When C₂H₆Hg [P2₁/c] (at 1 GPa) is calculated with HSE06+D3, the calculated E_g (direct) is 5.362 eV. We ran DFT-HSE06 on Mg2SnSiAs4 [I-4] (+1% biaxial strain in the (100) plane) and found that its calculated E_g (direct) is 1.862 eV, its median optical transition energy is 4.721 eV, its energy relative to the unstrained structure is 1.282 meV per atom and its average in-plane stress (tensile positive) is 0.813 GPa.